formula & space group & functional & remark & result & observed \\
\hline
CrTiMoO$_{6}$ & P4$_{2}$nm, tetragonal & r²SCAN+U & - & Pugh's ratio B/G 2.04; longitudinal acoustic velocity 8.75 km s⁻¹; shear-wave speed c$_{s}$ 4.77 km s⁻¹; average elastic wave velocity v$_{m}$ 5.32 km s⁻¹; Debye characteristic temperature 722 K; minimum phonon thermal conductivity 2.1 W/(m K) & - \\
LaBiS$_{3}$ & P2$_{1}$/m, monoclinic & r²SCAN+rVV10 & - & absolute value of the nuclear quadrupole coupling constant of bismuth 130 MHz; highest ν$_{NQR}$(Bi) 21.6 MHz & - \\
Sr$_{2}$Cu$_{4}$SnSb$_{3}$ & P-4m2, tetragonal & r²SCAN & - & DOS(E$_{F}$) (with SOC) 0.32 per eV per atom & - \\
Mn$_{13}$Ge$_{2}$ & P-1, triclinic & r²SCAN & - & minimum manganese–germanium bond distance d$_{min}$ 2.57 Å; shortest Mn–Mn distance 2.62 Å & - \\
CuSF & P-1 & r²SCAN & - & incompressibility 70 GPa & - \\
cubic Laves phase HfCr$_{2}$ & - & r²SCAN & - & abs(m$_{spin}$) on Cr (SOC) 2.10 Bohr magnetons & - \\
Sc$_{4}$Pd$_{5}$Au & C2/m, monoclinic & r²SCAN & - & L* 73; CIELAB red-green coordinate a* -2; colour coordinate b* 9; CIELAB chroma C* 9 & - \\
Ni5In3Ge2 & Cmcm & r²SCAN & - & n(Ni 3d) per atom summed over filled states 8.9; occupied Ni 3d band center relative to the Fermi level -2.02 eV; n(In 5s) per atom summed over filled states 1.1; occupied In 5s band center relative to the Fermi level -6.51 eV; n(In 5p) per atom summed over filled states 2.2; occupied In 5p band center relative to the Fermi level -4.28 eV & - \\
Li3CrO4 & Pc & r²SCAN+U & - & n(Cr 3d) per atom summed over filled states 3.9; chromium 3d band centre (filled states only, valence band top at zero) -5.00 eV; n(O 2p) per atom summed over filled states 5.0; oxygen 2p band centre (filled states only, valence band top at zero) -3.97 eV & - \\
Sm$_{5}$Ru$_{2}$O$_{12}$ & C2/m, monoclinic & r²SCAN & - & minimum ruthenium–oxygen bond distance d$_{min}$ 1.93 Å; minimum samarium–oxygen bond distance d$_{min}$ 2.33 Å & - \\
CsFeGaF$_{6}$ & C2, monoclinic & r²SCAN+U & - & energy distance to the opposite-spin VBM 1.93 eV & - \\
cubic scandium trifluoride & - & r²SCAN & - & E_above_hull 0.0 meV per atom; cohesive energy per atom 5.92 eV per atom; mass density 2.59 g/cm^3 & cohesive energy = 5.86 eV per atom (heats of formation), density = 2.5 g/cm³ \\
SrMg$_{2}$P$_{2}$ & P-3m1, trigonal & r²SCAN with spin–orbit coupling & - & spin-orbit split-off energy 0.062 eV; valence-band spin-splitting energy 0.00 meV; k-linear spin-splitting coefficient of the valence band 0.00 eV Å; conduction-band spin splitting 0.00 meV; k-linear conduction-band spin-splitting coefficient 0.00 eV Å & - \\
C$_{8}$H$_{18}$N$_{2}$S & P-1, triclinic & r²SCAN+rVV10 & - & effective mass of holes in a direction inclined at 14° to [111] 16 m0; hole effective mass m$_{h}$* at 18° from the b* axis 30 m0 & - \\
Na$_{4}$NdPu$_{3}$S$_{8}$ & R-3m, rhombohedral & HSE06 & 4f levels left out & calculated E$_{g}$ 2.31 eV & - \\
K$_{3}$Sr$_{2}$PuO$_{6}$ & C2/m, monoclinic & r²SCAN+U & - & net magnetic moment μ 0.25 μB per atom & - \\